First-principles data

DFT (PBE) gives a neutral Hf vacancy (site 1 of 2) in Hf3TiN4 (I4/mmm) (32-atom cell) an average displacement of first-nearest-neighbor atoms away from the defect site of 0.059 Å and a maximum host-atom displacement of 0.124 Å.
DFT (PBE) gives a neutral Cl-on-Br antisite in Na3Cl2Br (P-6m2) (24-atom cell) an average displacement of first-nearest-neighbor atoms away from the defect site of -0.062 Å and a maximum host-atom displacement of 0.062 Å.
PBE+D3(BJ) predicts that a neutral S vacancy (site 6 of 8) in Zr2WMoS8 (P3m1) (36-atom cell) has an average displacement of first-nearest-neighbor atoms away from the defect site of 0.098 Å and a maximum host-atom displacement of 0.260 Å.
DFT (PBEsol) gives a neutral Ge monovacancy (V(Ge)) (next to 1 Ge and 3 Si) in SiGe (P3m1) (periodic cell with 32 atoms) an average displacement of first-nearest-neighbor atoms away from the defect site of -0.191 Å and a maximum host-atom displacement of 0.571 Å.
DFT (PBEsol) predicts that a neutral Tl-on-Te antisite in Cu2TlTe2 (I4/mmm) (25-atom cell) has an average displacement of first-nearest-neighbor atoms away from the defect site of 0.029 Å and a maximum host-atom displacement of 0.192 Å.
DFT (PBE) gives a neutral Si monovacancy (V(Si)) (next to 2 Si and 2 Sn) in SnSi2 (Cm) (periodic cell with 30 atoms) an average displacement of first-nearest-neighbor atoms away from the defect site of -0.125 Å and a maximum host-atom displacement of 0.361 Å.
DFT (PBEsol) predicts that a neutral Ta-on-Nb antisite (Ta(Nb)) (site 1 of 3) in TaNb3N4 (Pmm2) (periodic cell with 32 atoms) has an average displacement of first-nearest-neighbor atoms away from the defect site of -0.009 Å and a maximum host-atom displacement of 0.010 Å.
DFT (PBE) predicts that a neutral Si-on-C antisite (Si(C)) (site 1 of 3) in Si2CGe (P3m1) (periodic cell with 36 atoms) has an average displacement of first-nearest-neighbor atoms away from the defect site of 0.308 Å and a maximum host-atom displacement of 0.312 Å.
DFT (PBEsol) gives a neutral Ge monovacancy (V(Ge)) in TiGeO4 (Cmmm) (periodic cell with 24 atoms) an average displacement of first-nearest-neighbor atoms away from the defect site of 0.201 Å and a maximum host-atom displacement of 0.494 Å.
PBE+D3(BJ) gives a neutral Ti vacancy in TiPt2Se6 (P-3m1) (36-atom cell) an average displacement of first-nearest-neighbor atoms away from the defect site of -0.011 Å and a maximum host-atom displacement of 0.146 Å.
DFT (PBE) gives a neutral Zr monovacancy (V(Zr)) in reidite (ZrSiO4) (I41/a) (periodic cell with 24 atoms) an average displacement of first-nearest-neighbor atoms away from the defect site of 0.143 Å and a maximum host-atom displacement of 0.251 Å.
r2SCAN meta-GGA gives a neutral O monovacancy (V(O)) (site 1 of 3) in GeSi3O8 (Cmmm) (periodic cell with 24 atoms) an average displacement of first-nearest-neighbor atoms away from the defect site of -0.029 Å and a maximum host-atom displacement of 0.079 Å.
DFT (PBEsol) predicts that a neutral Al-on-Y antisite (Al(Y)) (site 2 of 2) in Y2ScAlN4 (P2/m) (periodic cell with 32 atoms) has an average displacement of first-nearest-neighbor atoms away from the defect site of -0.136 Å and a maximum host-atom displacement of 0.169 Å.
DFT (PBEsol) gives a neutral Si vacancy (site 2 of 4) in SnSi4C5 (R3m) (40-atom cell) an average displacement of first-nearest-neighbor atoms away from the defect site of 0.258 Å and a maximum host-atom displacement of 0.303 Å.
DFT (PBEsol) predicts that a neutral Ge-on-Zn antisite (Ge(Zn)) in MgZnGe2O6 (R3) (periodic cell with 40 atoms) has an average displacement of first-nearest-neighbor atoms away from the defect site of 0.098 Å and a maximum host-atom displacement of 0.099 Å.
DFT (PBEsol) gives a neutral Zr monovacancy (V(Zr)) in C15 ZrZn2 (periodic cell with 24 atoms) an average displacement of first-nearest-neighbor atoms away from the defect site of -0.023 Å and a maximum host-atom displacement of 0.213 Å.